Calculated properties

1. monoclinic Ag₂BaS₂Se₂Sn (C2), biaxially strained by +2% in the (001) plane: r²SCAN strain-induced change in total energy 3.236 meV atom⁻¹, avg. in-plane stress (+ = tension) 0.933 GPa
2. trigonal As₂Cd₂CsRb (P3̄m1), in the RbCsZn₂As₂ lattice: r²SCAN average nearest-neighbor distance ⟨dNN⟩ 2.876 Å, average distance from the Cd site to its 3 nearest neighbors 2.448 Å